DFT results

According to PBE+D3(BJ), BiSbTe2 (space group P3m1, trigonal) ((0001) biaxial strain, ε = -2.4%) has a strain component in the direction normal to (0001) of 2.776 %.

At the PBEsol level, InAlO3 (space group R3c) (+2% biaxial strain in the (0001) plane) shows a strain component in the direction normal to (0001) of -1.421 %.

According to PBEsol, wurtzite MgS ((0001) biaxial strain, ε = -1.6%) has a strain component in the direction normal to (0001) of 1.718 %.

According to PBEsol, hcp Cu (space group P63/mmc) (-1.6% biaxial strain in the (0001) plane) has a strain component in the direction normal to (0001) of 1.149 %.

According to PBE, Ni6GaSn (space group P-6m2, hexagonal) ((0001) biaxial strain, ε = +3.6%) has a strain component in the direction normal to (0001) of -2.707 %.

At the PBE level, Ta5Cr3Al2C6 (space group P3m1) (+3% biaxial strain in the (0001) plane) shows a strain component in the direction normal to (0001) of -2.361 %.

According to rev-vdW-DF2, ordered Ge0.875Si0.125C (space group P3m1, trigonal) ((0001) biaxial strain, ε = +0.8%) has a strain component in the direction normal to (0001) of -0.271 %.

At the PBEsol level, Ti6VC2N5 (space group R3m, rhombohedral) ((0001) biaxial strain, ε = +1%) shows a strain component in the direction normal to (0001) of -0.631 %.

At the PBE+D3(BJ) level, BiTaSe4 (space group P-6m2, hexagonal) ((0001) biaxial strain, ε = +3%) shows a strain component in the direction normal to (0001) of -2.693 %.

According to PBE, GaAlPSb (space group R3m, rhombohedral) ((0001) biaxial strain, ε = +1%) has a strain component in the direction normal to (0001) of -0.444 %.

At the r²SCAN level, ordered W0.75Mo0.25 (space group R-3m, rhombohedral) ((0001) biaxial strain, ε = +1%) shows a strain component in the direction normal to (0001) of -0.804 %.

At the PBE level, ordered NiGe0.25Si0.75 (space group R3, rhombohedral) ((0001) biaxial strain, ε = +0.5%) shows a strain component in the direction normal to (0001) of -0.546 %.